Ni2CoTa, (100) slab, ≈7-Å-thick layer; PBEsol; unit-cell parameter a 3.622 Å; cell length b 7.215 Å; ⟨dNN⟩ 2.470 Å; distance between the outermost atomic planes 5.388 Å